DFT results

Calculations on Sr4ZrRu3O12 [P21/c] with r²SCAN yield a volume of 13 Å³ per atom. With GGA-PBE, we obtain for Mg2Sn [I4/mmm] a net magnetic moment of 0.0 μB per atom.